Relaxed structures from a DFT study of Mg at the coincidence interface of Cu(111) with W(110)

They can include metastable forms and reference structures, such as a clean host or a free molecule. Learned potentials proposed many of the starting structures, and made any amorphous part.

A periodic cell (Cu119MgW64), relaxed in r2SCAN with the first 36 atoms held:
184
Lattice="0 8.7579 0 -12.641 0 0 0 0.7303 21.6054" pbc="T T T"
W -0.008 2.207 18.65
W -1.585 4.397 18.65
W -0.008 6.586 18.65
W -1.585 8.776 18.65
W -6.326 2.131 18.687
W -9.49 2.154 18.694
W -3.163 2.186 18.675
W -7.908 4.32 18.687
W -4.744 4.343 18.694
W -11.07 4.376 18.675
W -9.49 6.533 18.694
W -6.326 6.51 18.687
W -3.163 6.565 18.675
W -7.908 8.699 18.687
W -4.744 8.722 18.694
W -11.07 8.755 18.675
Cu -0.149 0.766 20.852
Cu -2.719 0.875 20.915
Cu -7.755 1.314 20.92
Cu -1.443 2.955 20.852
Cu -11.514 3.065 20.915
Cu -6.479 3.503 20.92
Cu -0.149 5.145 20.852
Cu -2.719 5.254 20.915
Cu -7.755 5.693 20.92
Cu -1.443 7.334 20.852
Cu -11.514 7.444 20.915
Cu -6.479 7.882 20.92
Cu -10.264 1.044 20.977
Cu -5.219 1.21 20.967
Cu -3.969 3.233 20.977
Cu -9.015 3.4 20.967
Cu -10.264 5.423 20.977
Cu -5.219 5.589 20.967
Cu -3.969 7.612 20.977
Cu -9.015 7.779 20.967
Cu -0.152 1.714 1.346
Cu -1.424 3.902 1.345
Cu -0.152 6.093 1.345
Cu -1.424 8.283 1.344
Cu -2.7 1.745 1.379
Cu -10.238 1.807 1.418
Cu -7.727 1.892 1.432
Cu -5.239 1.86 1.439
Cu -11.518 3.935 1.379
Cu -3.976 3.994 1.416
Cu -8.976 4.052 1.436
Cu -6.487 4.081 1.43
Cu -2.696 6.126 1.373
Cu -10.242 6.188 1.412
Cu -5.239 6.241 1.438
Cu -7.728 6.272 1.43
Cu -11.518 8.316 1.378
Cu -8.975 8.432 1.439
Cu -3.977 8.374 1.419
Cu -6.486 8.457 1.431
Cu -1.411 1.044 3.412
Cu -11.521 1.06 3.431
Cu -2.679 3.246 3.435
Cu -0.147 3.232 3.411
Cu -11.523 5.438 3.428
Cu -1.408 5.422 3.408
Cu -2.675 7.628 3.432
Cu -0.147 7.614 3.408
Cu -8.985 1.104 3.501
Cu -6.472 1.102 3.503
Cu -3.948 1.08 3.474
Cu -10.251 3.271 3.467
Cu -7.727 3.301 3.504
Cu -5.213 3.29 3.493
Cu -8.995 5.487 3.483
Cu -6.472 5.492 3.503
Cu -3.937 5.464 3.455
Cu -10.254 7.653 3.464
Cu -7.727 7.678 3.513
Cu -5.213 7.667 3.502
Cu -10.258 0.347 5.525
Cu -2.649 0.329 5.495
Cu -0.137 0.315 5.48
Cu -11.519 2.513 5.495
Cu -3.924 2.538 5.534
Cu -1.393 2.503 5.48
Cu -10.264 4.725 5.52
Cu -2.644 4.707 5.49
Cu -0.137 4.692 5.478
Cu -7.744 4.767 5.545
Cu -5.164 4.757 5.527
Cu -11.524 6.894 5.491
Cu -3.908 6.92 5.522
Cu -1.388 6.884 5.477
Cu -7.719 0.365 5.581
Cu -5.187 0.355 5.563
Cu -6.454 2.543 5.554
Cu -8.98 2.557 5.567
Cu -8.996 6.938 5.555
Cu -6.455 6.933 5.588
Cu -0.133 1.717 7.565
Cu -10.284 1.803 7.582
Cu -7.744 1.85 7.645
Cu -5.137 1.831 7.624
Cu -2.606 1.762 7.56
Cu -11.543 3.937 7.558
Cu -1.357 3.917 7.557
Cu -9.038 4.046 7.616
Cu -3.84 4.001 7.585
Cu -2.611 6.141 7.552
Cu -0.133 6.103 7.562
Cu -10.28 6.18 7.573
Cu -7.745 6.329 7.647
Cu -5.138 6.309 7.619
Cu -11.534 8.315 7.561
Cu -1.368 8.293 7.561
Cu -9.019 8.436 7.615
Cu -3.861 8.397 7.586
Mg -6.44 4.092 7.688
Cu -6.442 8.472 7.656
Cu -3.879 1.144 9.648
Cu -2.617 3.151 9.635
Cu -10.258 3.271 9.635
Cu -11.488 5.307 9.644
Cu -3.898 5.521 9.62
Cu -2.643 7.532 9.637
Cu -10.24 7.649 9.632
Cu -1.381 0.844 9.685
Cu -11.491 0.919 9.651
Cu -9 1.261 9.693
Cu -0.109 3.022 9.69
Cu -1.387 5.233 9.678
Cu -8.986 5.633 9.674
Cu -0.111 7.401 9.693
Cu -5.14 7.888 9.701
Cu -6.425 1.422 9.756
Cu -5.085 3.481 9.762
Cu -7.763 3.563 9.81
Cu -6.423 5.809 9.783
Cu -7.722 7.961 9.751
W -11.06 2.185 11.916
W -1.581 2.204 11.92
W -9.484 4.346 11.935
W -3.163 4.37 11.913
W 0.001 4.397 11.917
W -4.741 6.527 11.931
W -11.06 6.565 11.913
W -1.582 6.583 11.918
W -9.48 8.721 11.931
W -3.162 8.746 11.918
W 0.001 8.775 11.923
W -7.898 2.124 11.97
W -4.745 2.139 11.956
W -6.323 4.319 11.962
W -7.905 6.511 11.955
W -6.323 8.695 11.957
W -6.324 2.146 14.194
W -9.486 2.16 14.18
W -3.163 2.173 14.169
W -0.002 2.189 14.161
W -7.906 4.338 14.189
W -4.742 4.348 14.179
W -11.064 4.367 14.166
W -1.584 4.376 14.159
W -9.485 6.54 14.178
W -6.324 6.525 14.186
W -3.164 6.552 14.165
W -0.002 6.566 14.16
W -11.063 8.745 14.167
W -7.905 8.714 14.19
W -4.743 8.723 14.181
W -1.584 8.754 14.161
W -7.906 2.148 16.449
W -11.064 2.177 16.431
W -4.743 2.16 16.445
W -1.585 2.189 16.421
W -6.324 4.338 16.449
W -9.486 4.35 16.443
W -3.164 4.367 16.432
W -0.003 4.378 16.421
W -7.906 6.527 16.448
W -4.744 6.539 16.444
W -11.064 6.556 16.431
W -1.585 6.567 16.421
W -9.485 8.729 16.443
W -6.324 8.716 16.45
W -3.164 8.745 16.432
W -0.003 8.757 16.421

A periodic cell (Cu119MgW64), relaxed in r2SCAN with the first 36 atoms held:
184
Lattice="0 8.7579 0 -12.641 0 0 0 0.7303 21.6054" pbc="T T T"
W -0.008 2.207 18.65
W -1.585 4.397 18.65
W -0.008 6.586 18.65
W -1.585 8.776 18.65
W -6.326 2.131 18.687
W -9.49 2.154 18.694
W -3.163 2.186 18.675
W -7.908 4.32 18.687
W -4.744 4.343 18.694
W -11.07 4.376 18.675
W -9.49 6.533 18.694
W -6.326 6.51 18.687
W -3.163 6.565 18.675
W -7.908 8.699 18.687
W -4.744 8.722 18.694
W -11.07 8.755 18.675
Cu -0.149 0.766 20.852
Cu -2.719 0.875 20.915
Cu -7.755 1.314 20.92
Cu -1.443 2.955 20.852
Cu -11.514 3.065 20.915
Cu -6.479 3.503 20.92
Cu -0.149 5.145 20.852
Cu -2.719 5.254 20.915
Cu -7.755 5.693 20.92
Cu -1.443 7.334 20.852
Cu -11.514 7.444 20.915
Cu -6.479 7.882 20.92
Cu -10.264 1.044 20.977
Cu -5.219 1.21 20.967
Cu -3.969 3.233 20.977
Cu -9.015 3.4 20.967
Cu -10.264 5.423 20.977
Cu -5.219 5.589 20.967
Cu -3.969 7.612 20.977
Cu -9.015 7.779 20.967
Cu -0.143 1.711 1.346
Cu -1.413 3.902 1.339
Cu -0.143 6.092 1.345
Cu -1.417 8.279 1.346
Cu -2.69 1.743 1.376
Cu -10.23 1.806 1.417
Cu -7.719 1.892 1.43
Cu -5.231 1.859 1.437
Cu -11.509 3.935 1.377
Cu -3.967 3.993 1.416
Cu -8.969 4.055 1.432
Cu -6.478 4.081 1.432
Cu -2.691 6.122 1.38
Cu -10.23 6.187 1.416
Cu -5.23 6.235 1.439
Cu -7.717 6.272 1.434
Cu -11.509 8.314 1.379
Cu -8.965 8.431 1.439
Cu -3.967 8.37 1.417
Cu -6.477 8.458 1.434
Cu -1.395 1.038 3.414
Cu -11.505 1.056 3.431
Cu -2.651 3.247 3.418
Cu -0.128 3.231 3.407
Cu -11.505 5.438 3.428
Cu -1.391 5.42 3.41
Cu -2.662 7.621 3.438
Cu -0.131 7.611 3.411
Cu -8.969 1.102 3.499
Cu -6.456 1.11 3.505
Cu -3.929 1.075 3.463
Cu -10.238 3.271 3.463
Cu -7.722 3.307 3.496
Cu -5.197 3.29 3.492
Cu -8.971 5.485 3.496
Cu -6.456 5.486 3.516
Cu -3.93 5.452 3.474
Cu -10.235 7.651 3.466
Cu -7.709 7.682 3.516
Cu -5.196 7.656 3.49
Cu -10.229 0.34 5.525
Cu -5.164 0.337 5.531
Cu -2.633 0.323 5.502
Cu -0.111 0.31 5.483
Cu -11.494 2.509 5.493
Cu -3.871 2.544 5.493
Cu -1.357 2.502 5.475
Cu -6.459 2.578 5.543
Cu -10.234 4.722 5.521
Cu -2.617 4.706 5.49
Cu -0.106 4.691 5.479
Cu -11.494 6.89 5.495
Cu -3.894 6.9 5.531
Cu -1.363 6.881 5.481
Cu -7.687 0.38 5.59
Cu -8.972 2.554 5.555
Cu -5.166 4.729 5.572
Cu -7.705 4.758 5.578
Cu -8.964 6.934 5.56
Cu -6.432 6.932 5.581
Cu -0.078 1.717 7.565
Cu -10.248 1.788 7.578
Cu -2.54 1.756 7.559
Cu -7.731 1.89 7.65
Mg -5.136 1.873 7.649
Cu -11.492 3.93 7.562
Cu -1.326 3.916 7.553
Cu -8.973 4.04 7.609
Cu -3.828 4.064 7.582
Cu -0.09 6.094 7.567
Cu -10.241 6.166 7.579
Cu -2.563 6.153 7.56
Cu -7.711 6.269 7.646
Cu -5.137 6.255 7.629
Cu -11.492 8.303 7.565
Cu -1.321 8.294 7.562
Cu -8.976 8.42 7.616
Cu -3.829 8.353 7.59
Cu -6.439 4.133 7.66
Cu -6.442 8.413 7.65
Cu -10.198 3.245 9.629
Cu -2.611 3.181 9.613
Cu -3.846 5.561 9.638
Cu -10.199 7.619 9.635
Cu -2.591 7.56 9.643
Cu -11.446 0.902 9.659
Cu -1.323 0.856 9.677
Cu -3.796 1.144 9.695
Cu -8.961 1.225 9.684
Cu -0.076 3.018 9.693
Cu -7.681 3.543 9.74
Cu -5.102 3.544 9.74
Cu -1.347 5.237 9.677
Cu -11.448 5.279 9.661
Cu -8.95 5.602 9.677
Cu -0.068 7.389 9.7
Cu -7.69 7.929 9.749
Cu -5.111 7.906 9.707
Cu -6.418 1.399 9.817
Cu -6.393 5.785 9.764
W -4.752 2.145 11.944
W -11.063 2.19 11.914
W -1.592 2.202 11.915
W -9.485 4.349 11.927
W -3.17 4.365 11.91
W -0.006 4.395 11.922
W -4.75 6.523 11.938
W -11.063 6.569 11.919
W -1.584 6.577 11.922
W -9.484 8.727 11.931
W -3.165 8.736 11.941
W -0.004 8.775 11.925
W -7.913 2.138 11.967
W -6.336 4.32 11.966
W -7.907 6.513 11.955
W -6.326 8.693 11.971
W -6.327 2.147 14.193
W -9.489 2.164 14.179
W -3.167 2.173 14.169
W -0.006 2.188 14.16
W -7.909 4.341 14.191
W -4.747 4.346 14.179
W -11.067 4.368 14.167
W -1.588 4.374 14.16
W -9.488 6.541 14.179
W -6.327 6.525 14.191
W -3.168 6.547 14.17
W -0.005 6.567 14.163
W -11.066 8.748 14.168
W -7.909 8.717 14.191
W -4.746 8.723 14.186
W -1.586 8.754 14.164
W -7.908 2.149 16.449
W -11.066 2.178 16.431
W -4.745 2.161 16.445
W -1.586 2.189 16.422
W -9.488 4.351 16.443
W -3.167 4.366 16.433
W -0.005 4.378 16.421
W -7.908 6.528 16.449
W -4.745 6.538 16.445
W -11.066 6.557 16.431
W -1.587 6.567 16.422
W -9.488 8.73 16.443
W -3.167 8.745 16.433
W -0.004 8.757 16.422
W -6.326 4.338 16.45
W -6.326 8.717 16.451

A periodic cell (Cu119MgW64), relaxed in r2SCAN with the first 36 atoms held:
184
Lattice="0 8.7579 0 -12.641 0 0 0 0.7303 21.6054" pbc="T T T"
W -0.008 2.207 18.65
W -1.585 4.397 18.65
W -0.008 6.586 18.65
W -1.585 8.776 18.65
W -6.326 2.131 18.687
W -9.49 2.154 18.694
W -3.163 2.186 18.675
W -7.908 4.32 18.687
W -4.744 4.343 18.694
W -11.07 4.376 18.675
W -9.49 6.533 18.694
W -6.326 6.51 18.687
W -3.163 6.565 18.675
W -7.908 8.699 18.687
W -4.744 8.722 18.694
W -11.07 8.755 18.675
Cu -0.149 0.766 20.852
Cu -2.719 0.875 20.915
Cu -7.755 1.314 20.92
Cu -1.443 2.955 20.852
Cu -11.514 3.065 20.915
Cu -6.479 3.503 20.92
Cu -0.149 5.145 20.852
Cu -2.719 5.254 20.915
Cu -7.755 5.693 20.92
Cu -1.443 7.334 20.852
Cu -11.514 7.444 20.915
Cu -6.479 7.882 20.92
Cu -10.264 1.044 20.977
Cu -5.219 1.21 20.967
Cu -3.969 3.233 20.977
Cu -9.015 3.4 20.967
Cu -10.264 5.423 20.977
Cu -5.219 5.589 20.967
Cu -3.969 7.612 20.977
Cu -9.015 7.779 20.967
Cu -0.153 1.697 1.338
Cu -1.427 3.887 1.34
Cu -0.153 6.072 1.34
Cu -1.426 8.265 1.341
Cu -2.701 1.732 1.374
Cu -10.239 1.795 1.413
Cu -7.729 1.884 1.435
Cu -5.24 1.852 1.442
Cu -11.518 3.921 1.374
Cu -8.972 4.047 1.432
Cu -3.982 3.988 1.411
Cu -6.488 4.074 1.434
Cu -2.7 6.112 1.378
Cu -10.241 6.175 1.418
Cu -5.241 6.233 1.44
Cu -7.729 6.265 1.433
Cu -11.518 8.299 1.376
Cu -8.978 8.422 1.441
Cu -3.976 8.363 1.42
Cu -6.488 8.452 1.436
Cu -11.525 1.033 3.419
Cu -1.414 1.016 3.401
Cu -2.691 3.23 3.415
Cu -0.151 3.207 3.399
Cu -10.245 3.256 3.447
Cu -11.526 5.408 3.431
Cu -1.414 5.392 3.413
Cu -2.677 7.604 3.438
Cu -0.152 7.57 3.395
Cu -8.993 1.085 3.501
Cu -6.476 1.099 3.515
Cu -3.947 1.061 3.473
Cu -7.729 3.291 3.508
Cu -5.218 3.28 3.497
Cu -3.951 5.445 3.468
Cu -8.989 5.469 3.496
Cu -6.476 5.482 3.51
Cu -10.26 7.63 3.471
Cu -7.733 7.67 3.513
Cu -5.215 7.658 3.502
Cu -0.143 0.246 5.444
Cu -1.422 2.481 5.445
Cu -10.272 0.318 5.535
Cu -2.648 0.296 5.506
Cu -11.503 2.493 5.457
Cu -3.936 2.515 5.518
Cu -0.144 4.644 5.492
Cu -10.251 4.694 5.518
Cu -2.669 4.675 5.491
Cu -11.526 6.843 5.497
Cu -1.399 6.834 5.486
Cu -3.924 6.892 5.528
Cu -5.19 0.348 5.563
Cu -7.727 0.36 5.581
Cu -8.982 2.536 5.551
Cu -6.461 2.553 5.576
Cu -7.721 4.743 5.575
Cu -5.198 4.731 5.556
Cu -8.994 6.914 5.56
Cu -6.461 6.934 5.577
Cu -2.698 1.727 7.553
Mg -0.147 1.682 7.585
Cu -10.22 1.772 7.575
Cu -5.197 1.839 7.617
Cu -7.705 1.867 7.64
Cu -11.509 3.936 7.563
Cu -1.416 3.916 7.568
Cu -8.981 4.014 7.607
Cu -3.916 3.966 7.577
Cu -6.45 4.064 7.643
Cu -10.252 6.133 7.58
Cu -2.658 6.094 7.565
Cu -0.144 6.058 7.581
Cu -7.718 6.247 7.638
Cu -5.181 6.218 7.616
Cu -11.512 8.231 7.57
Cu -1.413 8.211 7.579
Cu -3.911 8.344 7.587
Cu -8.989 8.396 7.615
Cu -6.451 8.435 7.642
Cu -3.928 1.076 9.637
Cu -2.655 3.094 9.64
Cu -10.237 3.231 9.625
Cu -3.925 5.445 9.631
Cu -10.216 7.596 9.634
Cu -1.423 0.779 9.742
Cu -11.45 0.864 9.696
Cu -8.971 1.215 9.68
Cu -6.437 1.34 9.748
Cu -5.167 3.424 9.686
Cu -7.717 3.514 9.738
Cu -1.4 5.188 9.707
Cu -11.483 5.272 9.667
Cu -8.976 5.581 9.674
Cu -6.438 5.717 9.743
Cu -0.113 7.373 9.704
Cu -2.684 7.467 9.656
Cu -5.176 7.807 9.687
Cu -7.715 7.896 9.739
Cu -0.105 2.995 9.768
W -4.734 2.149 11.934
W -11.055 2.19 11.926
W -1.575 2.209 11.937
W -9.475 4.342 11.927
W -12.634 4.406 11.95
W -3.152 4.37 11.916
W -4.734 6.527 11.93
W -11.054 6.568 11.921
W -1.574 6.589 11.929
W -9.473 8.722 11.931
W -3.158 8.749 11.925
W -12.636 8.777 11.935
W -7.894 2.129 11.954
W -6.314 4.317 11.953
W -7.894 6.508 11.951
W -6.315 8.696 11.955
W -6.319 2.148 14.186
W -12.638 2.19 14.171
W -9.479 2.163 14.179
W -3.161 2.177 14.171
W -7.9 4.339 14.185
W -4.739 4.349 14.176
W -11.057 4.37 14.173
W -1.581 4.38 14.169
W -9.479 6.541 14.177
W -6.319 6.526 14.185
W -12.638 6.572 14.17
W -3.161 6.554 14.169
W -11.057 8.748 14.171
W -7.9 8.717 14.186
W -4.74 8.727 14.178
W -1.58 8.758 14.168
W -7.902 2.15 16.447
W -11.06 2.179 16.433
W -4.742 2.162 16.444
W -1.583 2.19 16.424
W -6.322 4.339 16.447
W -9.481 4.352 16.443
W -3.163 4.368 16.433
W 0 4.38 16.425
W -7.902 6.528 16.447
W -4.742 6.54 16.444
W -11.06 6.558 16.433
W -1.583 6.569 16.424
W -9.481 8.73 16.443
W -6.321 8.718 16.448
W -3.163 8.746 16.433
W 0 8.759 16.425

A periodic cell (Cu119MgW64), relaxed in r2SCAN with the first 36 atoms held:
184
Lattice="0 8.7579 0 -12.641 0 0 0 0.7303 21.6054" pbc="T T T"
W -0.008 2.207 18.65
W -1.585 4.397 18.65
W -0.008 6.586 18.65
W -1.585 8.776 18.65
W -6.326 2.131 18.687
W -9.49 2.154 18.694
W -3.163 2.186 18.675
W -7.908 4.32 18.687
W -4.744 4.343 18.694
W -11.07 4.376 18.675
W -9.49 6.533 18.694
W -6.326 6.51 18.687
W -3.163 6.565 18.675
W -7.908 8.699 18.687
W -4.744 8.722 18.694
W -11.07 8.755 18.675
Cu -0.149 0.766 20.852
Cu -2.719 0.875 20.915
Cu -7.755 1.314 20.92
Cu -1.443 2.955 20.852
Cu -11.514 3.065 20.915
Cu -6.479 3.503 20.92
Cu -0.149 5.145 20.852
Cu -2.719 5.254 20.915
Cu -7.755 5.693 20.92
Cu -1.443 7.334 20.852
Cu -11.514 7.444 20.915
Cu -6.479 7.882 20.92
Cu -10.264 1.044 20.977
Cu -5.219 1.21 20.967
Cu -3.969 3.233 20.977
Cu -9.015 3.4 20.967
Cu -10.264 5.423 20.977
Cu -5.219 5.589 20.967
Cu -3.969 7.612 20.977
Cu -9.015 7.779 20.967
Cu -0.15 1.707 1.347
Cu -1.42 3.895 1.341
Cu -0.145 6.088 1.34
Cu -1.421 8.274 1.345
Cu -2.695 1.736 1.375
Cu -10.236 1.803 1.418
Cu -7.724 1.889 1.436
Cu -5.236 1.854 1.438
Cu -11.515 3.93 1.38
Cu -8.973 4.049 1.44
Cu -3.974 3.988 1.412
Cu -6.486 4.077 1.431
Cu -2.695 6.117 1.374
Cu -10.237 6.183 1.417
Cu -5.238 6.235 1.437
Cu -7.729 6.272 1.428
Cu -11.514 8.311 1.378
Cu -8.972 8.43 1.439
Cu -3.973 8.362 1.414
Cu -6.483 8.457 1.436
Cu -1.406 1.03 3.416
Cu -11.516 1.051 3.433
Cu -2.67 3.231 3.422
Cu -0.143 3.221 3.415
Cu -11.514 5.43 3.429
Cu -1.394 5.414 3.394
Cu -2.67 7.608 3.435
Cu -0.139 7.604 3.41
Cu -8.979 1.1 3.5
Cu -6.464 1.107 3.518
Cu -3.94 1.053 3.454
Cu -10.247 3.264 3.468
Cu -7.721 3.298 3.515
Cu -5.209 3.282 3.488
Cu -3.941 5.448 3.457
Cu -8.984 5.479 3.496
Cu -6.48 5.491 3.495
Cu -10.247 7.647 3.465
Cu -7.723 7.68 3.512
Cu -5.207 7.655 3.502
Cu -10.245 0.336 5.525
Cu -2.642 0.295 5.495
Cu -0.125 0.302 5.485
Cu -11.512 2.5 5.499
Cu -3.911 2.487 5.485
Cu -1.389 2.489 5.491
Cu -10.246 4.712 5.523
Cu -5.21 4.748 5.516
Cu -2.619 4.698 5.454
Cu -0.118 4.68 5.48
Cu -11.506 6.882 5.494
Cu -3.909 6.883 5.534
Cu -1.371 6.87 5.477
Cu -5.181 0.339 5.56
Cu -7.71 0.375 5.583
Cu -8.975 2.547 5.562
Cu -6.438 2.566 5.59
Cu -7.721 4.753 5.577
Cu -8.981 6.929 5.558
Cu -6.457 6.94 5.578
Cu -2.582 1.707 7.566
Cu -0.101 1.703 7.576
Cu -10.252 1.778 7.581
Cu -5.188 1.803 7.615
Cu -7.715 1.882 7.648
Cu -11.491 3.92 7.563
Cu -1.305 3.893 7.569
Cu -8.992 4.032 7.614
Mg -3.877 3.986 7.586
Cu -0.103 6.083 7.566
Cu -10.253 6.163 7.579
Cu -2.579 6.167 7.557
Cu -7.717 6.259 7.643
Cu -5.181 6.271 7.625
Cu -11.506 8.297 7.564
Cu -1.335 8.284 7.567
Cu -8.984 8.412 7.615
Cu -3.877 8.367 7.584
Cu -6.476 4.079 7.654
Cu -6.455 8.444 7.653
Cu -3.894 1.134 9.627
Cu -10.22 3.246 9.634
Cu -2.631 7.542 9.633
Cu -10.221 7.622 9.634
Cu -1.368 0.839 9.697
Cu -11.466 0.898 9.658
Cu -8.973 1.226 9.682
Cu -0.087 3.005 9.704
Cu -2.609 3.118 9.686
Cu -5.164 3.475 9.741
Cu -1.39 5.214 9.676
Cu -11.477 5.279 9.655
Cu -3.886 5.543 9.671
Cu -8.974 5.606 9.679
Cu -0.099 7.383 9.698
Cu -7.707 7.915 9.746
Cu -5.141 7.857 9.705
Cu -6.423 1.37 9.756
Cu -7.714 3.538 9.751
Cu -6.417 5.748 9.752
W -4.738 2.147 11.942
W -11.059 2.185 11.916
W -1.571 2.199 11.944
W -9.479 4.344 11.928
W -3.167 4.369 11.923
W -0.003 4.397 11.925
W -11.061 6.563 11.916
W -1.585 6.581 11.917
W -9.479 8.724 11.93
W -3.162 8.749 11.915
W -12.637 8.771 11.926
W -7.899 2.133 11.958
W -6.328 4.326 11.972
W -7.903 6.513 11.956
W -4.753 6.533 11.951
W -6.325 8.701 11.96
W -6.324 2.148 14.191
W -9.485 2.162 14.178
W -3.164 2.173 14.172
W -0.001 2.188 14.165
W -7.907 4.34 14.189
W -4.744 4.347 14.184
W -11.063 4.367 14.167
W -1.584 4.378 14.165
W -9.486 6.541 14.178
W -6.325 6.529 14.193
W -3.164 6.554 14.168
W -0.003 6.567 14.162
W -11.063 8.746 14.168
W -7.906 8.718 14.188
W -4.743 8.728 14.181
W -1.584 8.753 14.164
W -7.906 2.149 16.448
W -11.063 2.178 16.432
W -4.744 2.161 16.446
W -1.584 2.189 16.423
W -9.486 4.351 16.443
W -3.165 4.367 16.433
W -0.002 4.379 16.422
W -7.906 6.529 16.449
W -4.744 6.541 16.445
W -11.064 6.556 16.431
W -1.585 6.568 16.423
W -9.485 8.73 16.443
W -6.324 8.718 16.45
W -3.165 8.746 16.433
W -0.002 8.757 16.422
W -6.324 4.339 16.45

A periodic cell (Cu119MgW64), relaxed in r2SCAN with the first 36 atoms held:
184
Lattice="0 8.7579 0 -12.641 0 0 0 0.7303 21.6054" pbc="T T T"
W -0.008 2.207 18.65
W -1.585 4.397 18.65
W -0.008 6.586 18.65
W -1.585 8.776 18.65
W -6.326 2.131 18.687
W -9.49 2.154 18.694
W -3.163 2.186 18.675
W -7.908 4.32 18.687
W -4.744 4.343 18.694
W -11.07 4.376 18.675
W -9.49 6.533 18.694
W -6.326 6.51 18.687
W -3.163 6.565 18.675
W -7.908 8.699 18.687
W -4.744 8.722 18.694
W -11.07 8.755 18.675
Cu -0.149 0.766 20.852
Cu -2.719 0.875 20.915
Cu -7.755 1.314 20.92
Cu -1.443 2.955 20.852
Cu -11.514 3.065 20.915
Cu -6.479 3.503 20.92
Cu -0.149 5.145 20.852
Cu -2.719 5.254 20.915
Cu -7.755 5.693 20.92
Cu -1.443 7.334 20.852
Cu -11.514 7.444 20.915
Cu -6.479 7.882 20.92
Cu -10.264 1.044 20.977
Cu -5.219 1.21 20.967
Cu -3.969 3.233 20.977
Cu -9.015 3.4 20.967
Cu -10.264 5.423 20.977
Cu -5.219 5.589 20.967
Cu -3.969 7.612 20.977
Cu -9.015 7.779 20.967
Cu -0.161 1.701 1.342
Cu -1.433 3.889 1.34
Cu -0.162 6.08 1.346
Cu -1.433 8.266 1.341
Cu -2.709 1.731 1.371
Cu -10.251 1.798 1.42
Cu -7.741 1.885 1.436
Cu -5.253 1.852 1.434
Cu -11.524 3.929 1.374
Cu -8.988 4.047 1.44
Cu -3.989 3.983 1.412
Cu -6.504 4.077 1.427
Cu -2.708 6.106 1.372
Cu -10.25 6.18 1.419
Cu -5.25 6.232 1.44
Cu -7.74 6.267 1.435
Cu -11.529 8.305 1.382
Cu -8.988 8.425 1.442
Cu -3.987 8.361 1.413
Cu -6.498 8.453 1.436
Cu -11.545 1.04 3.436
Cu -1.43 1.018 3.4
Cu -2.697 3.225 3.419
Cu -0.157 3.217 3.394
Cu -11.541 5.423 3.432
Cu -1.43 5.395 3.413
Cu -2.697 7.587 3.415
Cu -0.171 7.591 3.417
Cu -9.009 1.091 3.502
Cu -6.492 1.1 3.515
Cu -3.968 1.06 3.454
Cu -10.272 3.259 3.466
Cu -7.752 3.294 3.51
Cu -5.247 3.281 3.478
Cu -3.966 5.433 3.468
Cu -9.008 5.474 3.498
Cu -6.495 5.483 3.51
Cu -10.275 7.638 3.471
Cu -7.748 7.673 3.515
Cu -5.23 7.655 3.503
Cu -1.4 2.485 5.443
Cu -10.288 0.326 5.531
Cu -2.684 0.261 5.451
Cu -0.178 0.287 5.495
Cu -11.54 2.494 5.492
Cu -3.975 2.521 5.48
Cu -10.281 4.708 5.525
Cu -2.68 4.658 5.503
Cu -0.159 4.667 5.481
Cu -1.424 6.839 5.486
Cu -11.551 6.871 5.5
Cu -3.949 6.868 5.522
Cu -5.207 0.348 5.566
Cu -7.747 0.366 5.581
Cu -9.016 2.542 5.559
Cu -6.496 2.554 5.572
Cu -7.754 4.748 5.577
Cu -5.228 4.722 5.551
Cu -9.016 6.923 5.561
Cu -6.485 6.934 5.58
Mg -2.661 1.714 7.569
Cu -0.114 1.694 7.565
Cu -10.283 1.782 7.582
Cu -5.255 1.84 7.612
Cu -7.77 1.873 7.644
Cu -11.552 3.914 7.558
Cu -1.389 3.919 7.575
Cu -9.029 4.035 7.616
Cu -3.954 3.993 7.579
Cu -6.5 4.057 7.638
Cu -2.666 6.092 7.57
Cu -0.153 6.07 7.574
Cu -10.3 6.161 7.581
Cu -5.23 6.198 7.613
Cu -7.76 6.253 7.644
Cu -1.391 8.217 7.584
Cu -11.554 8.29 7.568
Cu -3.955 8.287 7.578
Cu -9.028 8.407 7.617
Cu -6.493 8.439 7.644
Cu -10.29 3.269 9.632
Cu -11.534 5.293 9.645
Cu -3.97 5.435 9.641
Cu -10.279 7.649 9.634
Cu -1.432 0.778 9.748
Cu -11.53 0.917 9.651
Cu -4.005 1.034 9.663
Cu -9.035 1.247 9.694
Cu -6.495 1.337 9.742
Cu -0.177 2.996 9.688
Cu -2.731 3.104 9.71
Cu -5.22 3.407 9.67
Cu -7.768 3.535 9.747
Cu -1.447 5.189 9.708
Cu -9.035 5.623 9.691
Cu -6.488 5.706 9.738
Cu -0.151 7.374 9.706
Cu -2.721 7.47 9.655
Cu -5.231 7.772 9.674
Cu -7.766 7.914 9.748
W -11.05 2.179 11.916
W -4.726 2.164 11.935
W -1.566 2.209 11.939
W -9.469 4.335 11.931
W -12.63 4.391 11.922
W -3.152 4.387 11.941
W -4.731 6.539 11.933
W -11.047 6.555 11.915
W -1.567 6.59 11.929
W -9.468 8.715 11.933
W -12.621 8.769 11.938
W -3.145 8.757 11.925
W -7.888 2.129 11.957
W -6.309 4.323 11.953
W -7.889 6.508 11.955
W -6.306 8.703 11.954
W -12.633 2.189 14.167
W -9.476 2.16 14.178
W -6.316 2.15 14.187
W -3.157 2.179 14.173
W -7.897 4.339 14.186
W -11.055 4.365 14.167
W -4.737 4.354 14.182
W -1.574 4.381 14.168
W -9.476 6.538 14.178
W -6.316 6.53 14.186
W -12.634 6.566 14.165
W -3.156 6.56 14.172
W -11.054 8.744 14.169
W -7.897 8.717 14.187
W -4.735 8.732 14.178
W -1.576 8.758 14.168
W -7.901 2.15 16.448
W -11.058 2.178 16.432
W -4.74 2.163 16.444
W -1.58 2.191 16.424
W -6.32 4.34 16.448
W -12.638 4.379 16.423
W -9.48 4.351 16.442
W -3.161 4.369 16.434
W -7.901 6.528 16.448
W -4.74 6.543 16.444
W -11.058 6.556 16.432
W -1.579 6.569 16.424
W -9.479 8.729 16.443
W -6.32 8.719 16.448
W -3.161 8.748 16.434
W -12.638 8.758 16.423
